Calculated properties

Cs2La2OSe3 [P3m1] / r2SCAN meta-GGA (remark: without LO-TO splitting) / top optical phonon: 307 cm-1
BaMn2Si2 [I4/mmm] / HSE06 hybrid DFT (remark: doubtful: it relaxed to a cell whose proportions differ from the given one's by over 8%; without LO-TO splitting) / top optical phonon: 323 cm-1
Zr2AuGa3 [R-3m] / PET-OMat-S (machine-learned potential) (remark: without LO-TO splitting) / top optical phonon: 280 cm-1
NpBr4 [I41/amd] / SevenNet-0 (machine-learned potential) (remark: without LO-TO splitting) / top optical phonon: 159 cm-1
FeAlGe [I4mm] / SevenNet-0 (machine-learned potential) (remark: without LO-TO splitting) / top optical phonon: 329 cm-1
Ti2CoCu [P4/mmm] / EAM (force field) (remark: without LO-TO splitting) / top optical phonon: 268 cm-1
Au2CoSn [Fm-3m] / optPBE-vdW (remark: not the ground state; without LO-TO splitting) / top optical phonon: 119 cm-1
Ti2FeIr2PdTl2 [P-4m2] / HSE06 hybrid DFT (remark: without LO-TO splitting) / top optical phonon: 249 cm-1
SnBi2Se2Te2 [Imm2] / PET-MAD-S 1.6 (machine-learned potential) (remark: without LO-TO splitting) / top optical phonon: 172 cm-1
K4IrS4 [C2/m] / GGA-PBEsol (remark: not the ground state; without LO-TO splitting) / top optical phonon: 380 cm-1
NaAlSi [P4/nmm] / vdW-DF-cx (remark: without LO-TO splitting) / top optical phonon: 398 cm-1
MgPbSe2 [I-42d] / PET-OMAD-S (machine-learned potential) (remark: without LO-TO splitting) / top optical phonon: 260 cm-1
Mo5Ru3Ni2 [Cm] / PET-OMat-S (machine-learned potential) (remark: without LO-TO splitting) / top optical phonon: 249 cm-1
InAg2Sb [P4/mmm] / GGA-PBEsol (remark: without LO-TO splitting) / top optical phonon: 141 cm-1
ordered Mo0.5W0.5O3 [P4mm] / r2SCAN meta-GGA (remark: without LO-TO splitting) / top optical phonon: 1029 cm-1
Sc4AlC2Pb [P-6m2] / PET-OMAD-S (machine-learned potential) (remark: without LO-TO splitting) / top optical phonon: 518 cm-1
BaCoS2O8 [R-3] / MACE-MPA-0 (machine-learned potential) (remark: without LO-TO splitting) / top optical phonon: 1077 cm-1
FeCo3Ni12 [P4/mmm] / MACE-MPA-0 (machine-learned potential) (remark: without LO-TO splitting) / top optical phonon: 263 cm-1
Lu3MoO [R-3c] / PET-OMat-S (machine-learned potential) (remark: without LO-TO splitting) / top optical phonon: 336 cm-1
C2H9N4Te4P [Cc] / rVV10 (remark: without LO-TO splitting) / top optical phonon: 3412 cm-1
ZrW3 [Immm] / GGA-PBEsol (remark: without LO-TO splitting) / top optical phonon: 265 cm-1
CaPbTe2 [P4/mmm] / vdW-DF-cx (remark: without LO-TO splitting) / top optical phonon: 166 cm-1
Ta2Mn2Cr3Ru [Pmmm] / MACE-MPA-0 (machine-learned potential) (remark: without LO-TO splitting) / top optical phonon: 252 cm-1
Ti3MoC4 [I4/mmm] / GGA-PBEsol (remark: without LO-TO splitting) / top optical phonon: 660 cm-1
PbCu2SiTe4 [I222] / PET-OMat-S (machine-learned potential) (remark: without LO-TO splitting) / top optical phonon: 336 cm-1
CrFe5Al4 [P4/mmm] / MACE-MPA-0 (machine-learned potential) (remark: without LO-TO splitting) / top optical phonon: 297 cm-1
Cd2Gd [Fd-3m] / SevenNet-0 (machine-learned potential) (remark: without LO-TO splitting) / top optical phonon: 152 cm-1
B2 AgSc [Pm-3m] / DFT-LDA (remark: without LO-TO splitting) / top optical phonon: 172 cm-1
LuCu6Se8 [Fm-3m] / GGA-PBEsol (remark: without LO-TO splitting) / top optical phonon: 240 cm-1
NbPt2 [Fd-3m] / PET-OMat-S (machine-learned potential) (remark: without LO-TO splitting) / top optical phonon: 288 cm-1
Hg4Zn4Se7Te [P3m1] / Stillinger-Weber (force field) (remark: without LO-TO splitting) / top optical phonon: 321 cm-1
SrCuS2 [P4/mmm] / GGA-PBEsol (remark: without LO-TO splitting) / top optical phonon: 313 cm-1